Calculated properties

| Compound | Symmetry | Functional | Volume per atom [Å³ per atom] |
|---|---|---|---|
| Co4Mn11O24 | Cm | r2SCAN+U | 10 |
| KAs2Te | C2/c | r2SCAN+rVV10 | 32 |